Relaxed structures from a DFT study of a Ge vacancy near the interface of GeO2 on Ge(001)

They can include metastable forms and reference structures, such as a clean host or a free molecule. Learned potentials proposed many of the starting structures, and made any amorphous part.

A periodic cell (Ge123H6O63, charge -1, net moment 1 μB), relaxed in r2SCAN:
192
Lattice="11.3532 0 0 0 11.3532 0 0.4811 -0.3806 28.5721" pbc="T T T"
O 5.005 4.816 0.144
H 4.362 9.27 0.092
O 5.796 0.552 0.583
O 3.172 2.799 0.848
O 8.584 8.198 0.811
H 11.152 5.396 1.04
Ge 7.219 1.332 1.336
Ge 2.041 7.407 1.313
Ge 9.767 9.443 1.342
Ge 1.98 1.623 1.473
Ge 4.289 3.999 1.548
Ge 3.875 9.144 1.519
Ge 10.191 4.331 1.565
Ge 7.462 7.084 1.693
Ge 0.2 8.362 2.688
Ge 8.604 11.147 2.691
Ge 3.063 11.151 2.741
Ge 0.186 2.716 2.794
Ge 2.946 5.599 2.787
Ge 5.928 2.755 2.861
Ge 5.742 8.325 2.894
Ge 8.75 5.566 3.064
Ge 10.069 1.231 4.126
Ge 4.504 1.222 4.194
Ge 1.556 4.164 4.24
Ge 1.53 9.847 4.179
Ge 7.199 9.805 4.227
Ge 4.406 6.874 4.313
Ge 10.229 7.011 4.311
Ge 7.272 4.131 4.356
Ge 3.032 2.687 5.58
Ge 2.967 8.389 5.618
Ge 0.114 11.219 5.627
Ge 8.715 2.654 5.657
Ge 0.199 5.544 5.74
Ge 8.682 8.392 5.65
Ge 5.869 11.221 5.699
Ge 5.826 5.509 5.758
Ge 1.568 1.294 7.008
Ge 4.418 9.78 7.046
Ge 7.294 1.267 7.114
Ge 4.411 4.073 7.113
Ge 10.111 4.094 7.101
Ge 7.287 6.928 7.118
Ge 1.613 6.974 7.112
Ge 10.071 9.823 7.093
Ge 2.983 11.223 8.424
Ge 0.165 2.672 8.517
Ge 5.858 2.671 8.534
Ge 3.011 5.527 8.529
Ge 5.866 8.391 8.492
Ge 11.483 8.367 8.493
Ge 8.721 -0.088 8.58
Ge 8.65 5.422 8.584
Ge 1.585 9.808 9.838
Ge 4.397 1.243 9.88
Ge 1.558 4.128 9.932
Ge 4.471 6.949 9.898
Ge 10.082 6.92 9.914
Ge 7.238 9.841 9.934
Ge 10.032 1.421 10.047
Ge 7.302 3.911 10.112
Ge 0.2 -0.106 11.291
Ge 3.023 2.703 11.312
Ge 3.03 8.424 11.305
Ge 8.667 8.383 11.308
Ge 5.857 -0.043 11.365
Ge 5.867 5.509 11.363
Ge 11.445 5.489 11.374
Ge 7.417 1.743 12.209
Ge 9.872 3.911 12.483
Ge 1.571 6.989 12.626
Ge 1.629 1.26 12.738
Ge 10.136 9.826 12.672
Ge 4.41 9.859 12.75
Ge 4.404 4.148 12.769
Ge 7.256 6.961 12.751
Ge 8.64 0.125 13.738
Ge 11.538 2.763 14
Ge 5.928 2.705 14.065
Ge 8.739 5.539 14.088
Ge 2.955 5.622 14.113
Ge 5.803 8.398 14.14
Ge 11.585 8.389 14.128
Ge 3.019 -0.104 14.273
Ge 7.326 9.981 15.204
Ge 10.087 1.306 15.309
Ge 1.593 4.132 15.479
Ge 7.261 4.187 15.514
Ge 10.143 6.972 15.525
Ge 4.558 1.306 15.609
Ge 4.285 7.053 15.607
Ge 1.558 9.8 15.7
Ge 9.152 9.006 16.495
Ge 10.886 10.816 16.67
Ge 8.945 2.907 16.753
Ge 6.041 -0.195 16.867
Ge 3.339 3.071 16.898
Ge 11.329 5.296 16.882
Ge 5.651 5.473 16.863
O 10.081 4.122 17.332
Ge 2.946 8.421 17.267
O 4.48 4.299 17.525
H 6.921 0.631 17.803
O 8.385 8.886 18.116
H 0.572 5.657 18.225
O 6.419 6.42 18.172
O 10.846 0.201 18.308
O 8.488 2.151 18.309
O 2.557 2.475 18.386
Ge 4.719 9.735 18.351
O 2.108 7.457 18.586
O 3.988 11.095 19.234
O 10.674 7.553 19.294
O 6.753 3.881 19.545
Ge 9.187 8.459 19.604
O 5.499 8.739 19.616
Ge 6.372 7.228 19.722
O 1.12 9.769 19.696
Ge 8.267 3.006 19.802
Ge 0.955 8.031 19.783
Ge 11.086 10.829 19.865
Ge 2.635 2.965 20.055
O 9.647 3.998 20.184
O 3.864 4.178 20.312
O 7.974 7.514 20.412
O 1.147 3.761 20.482
O 9.704 9.906 20.457
Ge 5.535 4.409 20.706
Ge 3.995 0.225 20.895
O 11.505 0.758 20.942
O 5.686 6.136 20.93
O 2.895 1.563 21.065
O 8.061 1.899 21.143
Ge 10.973 3.882 21.309
O 5.621 0.68 21.352
O 1.226 7.591 21.458
O 3.519 10.224 21.882
Ge 6.597 1.911 22.103
O 10.892 5.411 22.107
O 5.909 3.524 22.175
Ge 11.252 1.085 22.638
O 10.701 2.738 22.597
O 5.707 8.413 22.587
Ge 0.428 6.731 22.768
O 10.088 -0.044 23.233
Ge 4.436 9.5 23.171
O 3.415 2.827 23.626
O 10.458 7.555 23.622
O 1.301 0.966 23.681
O 7.007 1.522 23.74
O 7.717 6.416 23.711
Ge 6.128 7.174 23.78
O 1.718 6.256 23.86
H 3.912 3.556 24.015
O 4.68 6.143 23.96
O 3.238 8.63 24.101
O 5.04 10.82 24.15
Ge 3.191 6.94 24.543
Ge 6.579 0.095 24.644
Ge 2.105 2.219 24.601
Ge 9.253 6.717 24.612
O 7.942 10.348 24.613
Ge 9.545 -0.29 24.885
O 0.992 3.529 24.894
O 10.048 5.235 25.115
O 6.043 8.219 25.198
O 10.482 9.774 25.578
H 9.527 0.976 25.716
O 2.799 1.499 26.035
Ge 11.242 4.297 25.993
O 8.751 7.617 26.042
O 6.438 0.66 26.296
O 3.085 6.699 26.274
O 1.704 10.171 26.494
Ge 7.107 7.991 26.552
O 10.384 2.995 26.808
O 0.459 7.712 26.91
Ge 11.529 9.43 26.907
Ge 2.664 0.132 27.098
O 0.868 5.092 27.216
O 6.412 6.582 27.306
Ge 1.746 6.617 27.436
O 6.928 9.44 27.515
O 4.211 10.746 27.457
Ge 5.951 10.919 27.559
O 8.117 4.316 27.683
Ge 9.368 3.201 28.241
O 10.814 9.89 28.441
O 1.795 0.625 28.531
O 8.626 1.62 28.542
Ge 6.958 5.388 28.475

A periodic cell (Ge123H6O63), relaxed in r2SCAN:
192
Lattice="11.3532 0 0 0 11.3532 0 0.4811 -0.3806 28.5721" pbc="T T T"
H 4.364 9.268 0.1
O 4.998 4.825 0.155
O 5.792 0.55 0.59
O 8.581 8.196 0.818
O 3.17 2.8 0.856
H 11.156 5.403 1.052
Ge 7.211 1.327 1.345
Ge 2.036 7.404 1.313
Ge 9.763 9.443 1.341
Ge 1.976 1.623 1.47
Ge 3.871 9.141 1.524
Ge 4.285 4.001 1.554
Ge 10.191 4.337 1.568
Ge 7.457 7.081 1.692
Ge 0.195 8.361 2.693
Ge 8.6 11.14 2.699
Ge 3.057 11.15 2.742
Ge 0.182 2.716 2.794
Ge 2.94 5.6 2.793
Ge 5.922 2.754 2.869
Ge 5.738 8.319 2.897
Ge 8.745 5.567 3.067
Ge 10.063 1.23 4.123
Ge 4.494 1.22 4.201
Ge 1.552 4.161 4.246
Ge 1.526 9.848 4.179
Ge 7.194 9.794 4.236
Ge 4.406 6.869 4.316
Ge 10.223 7.011 4.318
Ge 7.271 4.128 4.356
Ge 3.022 2.685 5.596
Ge 2.962 8.386 5.615
Ge 0.104 11.22 5.623
Ge 8.713 2.65 5.658
Ge 0.191 5.541 5.747
Ge 8.676 8.384 5.67
Ge 5.863 11.218 5.703
Ge 5.825 5.501 5.759
Ge 1.549 1.286 7.015
Ge 4.413 9.775 7.042
Ge 7.294 1.264 7.114
Ge 4.417 4.069 7.12
Ge 10.104 4.084 7.108
Ge 7.284 6.904 7.135
Ge 1.611 6.972 7.107
Ge 10.073 9.826 7.097
Ge 2.968 11.213 8.417
Ge 0.153 2.675 8.539
Ge 5.86 2.659 8.544
Ge 3.013 5.527 8.521
Ge 5.859 8.382 8.485
Ge 11.481 8.366 8.49
Ge 8.713 -0.086 8.593
Ge 8.656 5.397 8.616
Ge 1.58 9.802 9.836
Ge 4.377 1.237 9.865
Ge 1.569 4.13 9.927
Ge 4.466 6.949 9.893
Ge 10.084 6.925 9.914
Ge 7.237 9.823 9.924
Ge 10.054 1.382 10.078
Ge 7.277 3.893 10.163
Ge 0.218 -0.128 11.318
Ge 5.821 -0.079 11.329
Ge 3.022 2.701 11.31
Ge 3.038 8.428 11.305
Ge 8.67 8.383 11.311
Ge 5.851 5.524 11.371
Ge 11.486 5.524 11.36
Ge 7.352 1.682 12.171
Ge 9.941 3.965 12.462
Ge 1.593 7.007 12.637
Ge 1.642 1.256 12.743
Ge 7.257 6.965 12.745
Ge 10.139 9.817 12.682
Ge 4.396 4.153 12.762
Ge 4.406 9.85 12.757
Ge 8.646 0.142 13.726
Ge 5.933 2.724 14.05
Ge 11.542 2.758 13.995
Ge 8.738 5.539 14.079
Ge 2.964 5.622 14.122
Ge 0.243 8.393 14.137
Ge 5.813 8.398 14.142
Ge 3.025 -0.104 14.28
Ge 7.323 9.996 15.193
Ge 10.083 1.316 15.306
Ge 1.588 4.141 15.475
Ge 7.274 4.183 15.506
Ge 10.153 6.969 15.517
Ge 4.577 1.306 15.593
Ge 4.286 7.067 15.607
Ge 1.567 9.804 15.71
Ge 9.154 9.012 16.48
Ge 10.889 10.821 16.665
Ge 8.948 2.909 16.766
Ge 6.048 -0.186 16.869
Ge 3.345 3.072 16.887
Ge 11.33 5.301 16.89
Ge 5.656 5.483 16.853
O 10.079 4.131 17.329
Ge 2.953 8.43 17.282
O 4.48 4.31 17.498
H 6.936 0.646 17.791
O 8.39 8.885 18.095
H 0.582 5.659 18.227
O 6.429 6.423 18.154
O 10.839 0.206 18.295
O 8.486 2.154 18.312
O 2.578 2.462 18.369
Ge 4.732 9.741 18.359
O 2.114 7.464 18.588
O 4.003 -0.253 19.234
O 10.684 7.562 19.268
O 6.755 3.885 19.54
Ge 9.193 8.458 19.588
O 5.52 8.739 19.607
Ge 6.381 7.221 19.715
O 1.119 9.78 19.673
Ge 8.267 3.01 19.81
Ge 0.957 8.042 19.785
Ge 11.084 10.836 19.858
Ge 2.636 2.958 20.044
O 9.65 4 20.176
O 3.868 4.168 20.29
O 1.14 3.753 20.436
O 7.986 7.502 20.392
O 9.702 9.907 20.439
Ge 5.534 4.407 20.703
Ge 3.997 0.228 20.9
O 11.493 0.765 20.934
O 5.679 6.136 20.912
O 2.882 1.556 21.054
O 8.062 1.906 21.15
O 5.621 0.696 21.345
Ge 10.983 3.885 21.296
O 1.218 7.619 21.462
O 3.527 10.219 21.876
Ge 6.597 1.918 22.111
O 10.912 5.422 22.076
O 5.908 3.532 22.175
Ge 11.25 1.088 22.634
O 10.719 2.748 22.59
O 5.707 8.408 22.59
Ge 0.43 6.737 22.768
O 10.082 -0.036 23.228
Ge 4.439 9.499 23.172
O 3.411 2.823 23.622
O 10.455 7.551 23.622
O 1.299 0.961 23.676
O 7.004 1.528 23.747
O 7.716 6.415 23.718
Ge 6.129 7.175 23.79
O 1.719 6.261 23.857
H 3.913 3.547 24.016
O 4.68 6.145 23.97
O 3.239 8.635 24.105
O 5.042 10.825 24.143
Ge 3.19 6.945 24.546
Ge 6.579 0.096 24.647
Ge 2.104 2.212 24.599
Ge 9.253 6.714 24.618
O 7.942 10.352 24.618
Ge 9.545 -0.284 24.883
O 0.993 3.522 24.903
O 10.051 5.232 25.115
O 6.044 8.226 25.203
O 10.483 9.78 25.579
H 9.53 0.983 25.713
O 2.8 1.486 26.03
Ge 11.24 4.292 25.997
O 8.753 7.615 26.049
O 6.433 0.659 26.3
O 3.076 6.707 26.279
O 1.707 10.155 26.509
Ge 7.11 7.994 26.555
O 10.381 2.994 26.818
O 11.795 7.71 26.931
Ge 11.522 9.431 26.911
Ge 2.664 0.125 27.098
O 0.863 5.09 27.224
O 6.41 6.585 27.308
Ge 1.735 6.617 27.434
O 6.927 9.438 27.527
O 4.209 10.743 27.474
Ge 5.949 10.917 27.563
O 8.109 4.309 27.692
Ge 9.365 3.2 28.247
O 10.808 9.894 28.447
O 1.793 0.627 28.531
Ge 6.953 5.389 28.473
O 8.63 1.618 28.565

A periodic cell (Ge123H6O63, charge +2), relaxed in r2SCAN:
192
Lattice="11.3532 0 0 0 11.3532 0 0.4811 -0.3806 28.5721" pbc="T T T"
H 4.405 9.27 0.096
O 4.985 4.867 0.165
O 5.794 0.557 0.592
O 8.583 8.227 0.822
O 3.159 2.839 0.877
H 11.164 5.422 1.044
Ge 7.211 1.341 1.323
Ge 2.04 7.416 1.276
Ge 9.766 9.473 1.324
Ge 1.966 1.648 1.456
Ge 10.185 4.359 1.533
Ge 3.873 9.159 1.505
Ge 4.29 4.028 1.553
Ge 7.448 7.121 1.679
Ge 0.207 8.382 2.673
Ge 3.067 11.169 2.726
Ge 8.599 11.164 2.708
Ge 0.165 2.746 2.789
Ge 2.935 5.643 2.805
Ge 5.941 2.776 2.865
Ge 5.739 8.367 2.913
Ge 8.74 5.584 3.039
Ge 10.058 1.257 4.12
Ge 4.501 1.256 4.169
Ge 1.545 4.184 4.22
Ge 1.53 9.869 4.154
Ge 7.272 4.163 4.349
Ge 4.426 6.896 4.319
Ge 10.213 7.032 4.27
Ge 7.198 9.843 4.27
Ge 3.039 2.711 5.573
Ge 2.968 8.42 5.602
Ge 0.11 11.234 5.601
Ge 5.861 -0.048 5.748
Ge 8.707 2.68 5.667
Ge 0.181 5.586 5.727
Ge 8.674 8.365 5.681
Ge 5.825 5.52 5.778
Ge 1.597 1.292 6.957
Ge 4.429 9.801 7.029
Ge 4.399 4.095 7.121
Ge 10.124 4.105 7.077
Ge 1.591 7.016 7.073
Ge 10.051 9.848 7.054
Ge 7.238 1.438 7.204
Ge 7.321 6.846 7.193
Ge 0.239 2.694 8.435
Ge 2.994 11.236 8.41
Ge 8.667 -0.083 8.516
Ge 2.978 5.571 8.478
Ge 5.866 8.383 8.474
Ge 11.484 8.417 8.462
Ge 8.69 5.278 8.743
Ge 5.864 2.946 8.753
Ge 4.392 1.313 9.833
Ge 1.584 9.836 9.824
Ge 10.133 1.348 9.857
Ge 1.583 4.134 9.9
Ge 4.434 6.969 9.861
Ge 10.091 6.953 9.859
Ge 7.246 9.829 9.901
Ge 8.704 3.041 11.012
Ge 5.81 5.384 11.155
Ge 5.785 -0.079 11.286
Ge 11.538 -0.122 11.289
Ge 2.989 2.682 11.324
Ge 11.539 5.595 11.306
Ge 8.674 8.369 11.3
Ge 3.025 8.453 11.282
Ge 7.227 1.541 12.426
Ge 7.228 6.869 12.608
Ge 1.608 7.036 12.65
Ge 1.611 1.233 12.727
Ge 4.398 4.127 12.719
Ge 10.108 4.191 12.701
Ge 10.124 9.808 12.67
Ge 4.401 9.854 12.754
Ge 8.631 0.048 13.799
Ge 5.864 2.736 14.12
Ge 11.551 2.686 14.073
Ge 2.976 5.618 14.096
Ge 8.678 5.6 14.14
Ge 5.786 8.32 14.082
Ge 11.585 8.397 14.138
Ge 2.993 -0.117 14.29
Ge 7.311 9.884 15.201
Ge 10.039 1.272 15.349
Ge 1.609 4.13 15.471
Ge 7.252 4.184 15.546
Ge 10.159 6.983 15.546
Ge 4.54 1.27 15.627
Ge 4.278 7.041 15.608
Ge 1.554 9.786 15.729
Ge 9.153 8.985 16.532
Ge 10.881 10.8 16.711
Ge 8.918 2.888 16.787
Ge 3.329 3.043 16.916
Ge 11.334 5.277 16.894
Ge 5.642 5.477 16.885
Ge 6.031 11.099 16.851
O 10.094 4.089 17.286
Ge 2.946 8.418 17.298
O 4.478 4.274 17.49
H 6.975 0.577 17.718
O 8.377 8.857 18.129
H 0.574 5.631 18.236
O 6.362 6.463 18.169
O 10.811 0.193 18.325
O 8.438 2.155 18.323
O 2.517 2.478 18.375
Ge 4.719 9.731 18.395
O 2.084 7.431 18.559
O 3.994 -0.24 19.224
O 10.667 7.528 19.262
O 6.764 3.932 19.556
Ge 9.186 8.424 19.624
O 5.515 8.754 19.644
O 1.105 9.749 19.629
Ge 8.256 3.023 19.829
Ge 6.355 7.223 19.756
Ge 0.941 8.014 19.779
Ge 11.082 10.809 19.886
Ge 2.62 2.966 20.059
O 9.673 3.98 20.138
O 3.875 4.157 20.253
O 7.97 7.474 20.416
O 1.144 3.784 20.46
O 9.707 9.871 20.466
Ge 5.523 4.408 20.721
Ge 3.99 0.236 20.9
O 5.642 6.139 20.939
O 11.506 0.736 20.951
O 2.866 1.556 21.051
O 8.053 1.92 21.163
O 5.616 0.709 21.323
Ge 10.974 3.89 21.302
O 1.21 7.604 21.453
O 3.518 10.219 21.857
Ge 6.584 1.917 22.12
O 10.875 5.43 22.074
O 5.89 3.529 22.187
Ge 11.235 1.084 22.645
O 10.706 2.744 22.583
O 5.692 8.412 22.578
Ge 0.408 6.738 22.766
O 10.052 -0.028 23.229
Ge 4.424 9.502 23.162
O 3.4 2.817 23.607
O 10.437 7.565 23.61
O 1.28 0.958 23.691
O 7.697 6.421 23.711
O 6.996 1.522 23.75
Ge 6.109 7.179 23.779
O 1.693 6.265 23.862
H 3.916 3.53 24.004
O 4.661 6.149 23.962
O 3.217 8.641 24.087
O 5.023 10.831 24.131
Ge 3.172 6.952 24.529
Ge 6.56 0.094 24.646
Ge 2.096 2.217 24.592
Ge 9.234 6.727 24.604
O 7.923 10.348 24.638
Ge 9.526 -0.281 24.886
O 0.991 3.534 24.891
O 10.039 5.249 25.105
O 6.019 8.237 25.189
O 10.482 9.788 25.569
H 9.513 0.981 25.722
O 2.793 1.498 26.029
Ge 11.231 4.305 25.972
O 8.737 7.626 26.04
O 6.402 0.671 26.296
O 3.058 6.734 26.268
Ge 7.095 8.018 26.531
O 1.71 10.151 26.529
O 10.368 3.007 26.796
Ge 11.51 9.45 26.908
O 11.763 7.727 26.983
Ge 2.654 0.139 27.092
O 0.846 5.097 27.215
O 6.391 6.613 27.3
Ge 1.716 6.623 27.406
O 6.907 9.448 27.525
O 4.191 10.768 27.521
Ge 5.934 10.929 27.558
O 8.094 4.331 27.701
Ge 9.357 3.214 28.218
O 10.788 9.938 28.441
O 1.782 0.657 28.527
Ge 6.941 5.426 28.456
O 8.63 1.632 28.553

A periodic cell (Ge123H6O63, charge +1, net moment 1 μB), relaxed in r2SCAN:
192
Lattice="11.3532 0 0 0 11.3532 0 0.4811 -0.3806 28.5721" pbc="T T T"
H 4.39 9.265 0.096
O 4.983 4.857 0.155
O 5.794 0.556 0.59
O 8.579 8.218 0.816
O 3.163 2.823 0.86
H 11.155 5.418 1.043
Ge 7.214 1.337 1.331
Ge 2.039 7.412 1.292
Ge 9.763 9.463 1.328
Ge 1.969 1.641 1.458
Ge 4.285 4.02 1.548
Ge 10.185 4.351 1.546
Ge 3.872 9.153 1.511
Ge 7.449 7.11 1.683
Ge 0.2 8.377 2.672
Ge 3.063 11.166 2.725
Ge 8.598 11.154 2.702
Ge 0.173 2.737 2.787
Ge 2.938 5.625 2.797
Ge 5.935 2.774 2.854
Ge 5.737 8.354 2.908
Ge 8.738 5.58 3.044
Ge 10.06 1.248 4.116
Ge 4.505 1.247 4.17
Ge 1.546 4.176 4.231
Ge 1.528 9.863 4.154
Ge 7.269 4.154 4.349
Ge 4.417 6.887 4.316
Ge 10.213 7.028 4.281
Ge 7.197 9.828 4.261
Ge 3.046 2.707 5.567
Ge 2.966 8.412 5.599
Ge 0.11 11.231 5.6
Ge 5.865 -0.063 5.729
Ge 8.707 2.674 5.66
Ge 0.176 5.575 5.725
Ge 8.672 8.364 5.672
Ge 5.822 5.512 5.772
Ge 1.596 1.293 6.955
Ge 4.426 9.8 7.022
Ge 4.419 4.074 7.131
Ge 10.101 4.109 7.091
Ge 1.593 7.003 7.074
Ge 10.054 9.837 7.052
Ge 7.25 1.401 7.178
Ge 7.309 6.856 7.181
Ge 0.231 2.7 8.43
Ge 2.995 11.236 8.402
Ge 8.671 -0.095 8.508
Ge 2.992 5.562 8.475
Ge 5.86 8.388 8.464
Ge 11.484 8.404 8.456
Ge 5.909 2.901 8.734
Ge 8.648 5.301 8.747
Ge 4.399 1.309 9.825
Ge 10.133 1.339 9.845
Ge 1.586 9.829 9.807
Ge 1.586 4.132 9.896
Ge 4.446 6.965 9.855
Ge 10.082 6.952 9.859
Ge 7.246 9.825 9.901
Ge 8.678 3.016 10.997
Ge 5.873 5.392 11.122
Ge 0.193 -0.124 11.279
Ge 5.785 -0.085 11.273
Ge 3.008 2.693 11.308
Ge 11.531 5.59 11.29
Ge 3.028 8.447 11.269
Ge 8.669 8.37 11.294
Ge 7.228 1.526 12.429
Ge 7.214 6.885 12.614
Ge 1.61 7.027 12.634
Ge 1.62 1.242 12.709
Ge 4.429 4.148 12.69
Ge 10.091 4.185 12.68
Ge 10.126 9.808 12.658
Ge 4.4 9.851 12.742
Ge 8.636 0.042 13.796
Ge 11.551 2.687 14.049
Ge 5.864 2.737 14.106
Ge 2.983 5.618 14.075
Ge 8.674 5.606 14.124
Ge 5.784 8.335 14.083
Ge 11.588 8.395 14.121
Ge 2.996 -0.115 14.273
Ge 7.312 9.887 15.204
Ge 10.046 1.274 15.339
Ge 1.616 4.129 15.45
Ge 7.257 4.181 15.537
Ge 10.163 6.979 15.531
Ge 4.539 1.273 15.618
Ge 4.28 7.038 15.598
Ge 1.556 9.784 15.713
Ge 9.155 8.98 16.519
Ge 10.884 10.795 16.696
Ge 8.932 2.895 16.774
Ge 6.035 11.109 16.847
Ge 3.328 3.041 16.898
Ge 11.345 5.28 16.868
Ge 5.641 5.469 16.869
O 10.112 4.088 17.291
Ge 2.948 8.414 17.282
O 4.472 4.274 17.488
H 6.966 0.584 17.731
O 8.385 8.848 18.123
H 0.596 5.644 18.203
O 6.378 6.441 18.161
O 10.814 0.184 18.316
O 8.457 2.155 18.314
O 2.52 2.471 18.364
Ge 4.721 9.726 18.376
O 2.097 7.438 18.567
O 3.992 -0.253 19.22
O 10.676 7.524 19.27
O 6.753 3.908 19.545
Ge 9.19 8.417 19.617
O 5.516 8.744 19.628
O 1.108 9.752 19.645
Ge 6.359 7.215 19.737
Ge 8.254 3.016 19.818
Ge 0.95 8.015 19.781
Ge 11.077 10.807 19.878
Ge 2.617 2.957 20.045
O 9.655 3.989 20.15
O 3.865 4.154 20.26
O 1.136 3.768 20.449
O 7.971 7.469 20.408
O 9.705 9.866 20.462
Ge 5.519 4.401 20.709
Ge 3.987 0.227 20.892
O 11.491 0.738 20.945
O 5.646 6.132 20.925
O 2.865 1.548 21.041
O 8.051 1.91 21.152
O 5.612 0.7 21.323
Ge 10.97 3.888 21.295
O 1.219 7.603 21.456
O 3.518 10.213 21.858
Ge 6.583 1.912 22.111
O 10.886 5.428 22.067
O 5.889 3.523 22.177
Ge 11.232 1.085 22.64
O 10.703 2.745 22.581
O 5.696 8.406 22.579
Ge 0.417 6.734 22.766
O 10.05 -0.025 23.23
Ge 4.427 9.496 23.161
O 3.394 2.816 23.604
O 10.445 7.559 23.611
O 1.279 0.957 23.681
O 6.994 1.519 23.743
O 7.705 6.418 23.712
Ge 6.116 7.176 23.783
O 1.704 6.256 23.857
H 3.909 3.53 24
O 4.668 6.145 23.964
O 3.222 8.634 24.088
O 5.027 10.825 24.129
Ge 3.178 6.945 24.535
Ge 6.563 0.091 24.645
Ge 2.093 2.211 24.592
Ge 9.242 6.723 24.608
O 7.927 10.346 24.632
Ge 9.529 -0.284 24.889
O 0.985 3.525 24.894
O 10.045 5.244 25.105
O 6.028 8.233 25.192
O 10.491 9.786 25.563
H 9.513 0.977 25.728
O 2.796 1.487 26.021
Ge 11.233 4.3 25.983
O 8.744 7.629 26.038
O 6.408 0.666 26.293
O 3.064 6.722 26.27
Ge 7.101 8.01 26.538
O 1.711 10.148 26.524
O 10.367 3.004 26.802
Ge 11.514 9.44 26.907
O 11.775 7.718 26.957
Ge 2.656 0.133 27.095
O 0.855 5.093 27.215
O 6.401 6.601 27.295
Ge 1.725 6.621 27.42
O 6.915 9.447 27.521
O 4.196 10.76 27.504
Ge 5.939 10.926 27.561
O 8.097 4.323 27.701
Ge 9.357 3.209 28.231
O 10.788 9.921 28.435
O 1.781 0.652 28.523
Ge 6.941 5.414 28.464
O 8.632 1.624 28.553
